DFT results

compound  case  theory  remark  ⁶⁷Zn quadrupole coupling C_Q (eQV_zz/h) [MHz]  EFG asymmetry parameter η
a-InGaZnO4 at a low density of 5.24 g/cm³  Zn atom (bonded to 3 O; 3.58 Å from the defect) at interstitial H (charge -1; as a hydroxyl; nearest metals Ga at 2.5 Å, Ga at 2.7 Å, In at 2.7 Å, Ga at 3.3 Å and Zn at 3.3 Å)  r²SCAN  such values missed their lab check; a learned potential made the glass; metals trap two of the electrons, and in HSE06 such forms are almost never as stable as charge +1; includes a lasting rearrangement of the glass  53.9  0.28